DFT results

| Compound | Symmetry | Functional | Superconducting temperature by anisotropic Eliashberg theory in r2SCAN [K] |
|---|---|---|---|
| MoCrB4 | R3m | anisotropic Eliashberg theory in r2SCAN | 0.2 |